| Crystal | Symmetry | Theory | Average Bader volume of Ba [Å3] | Average Bader volume of B [Å3] | Average Bader volume of S [Å3] |
|---|---|---|---|---|---|
| Ba<sub>3</sub>B<sub>2</sub>S<sub>6</sub> | C2/m | r²SCAN+rVV10 | 27.4 | 4.3 | 32.3 |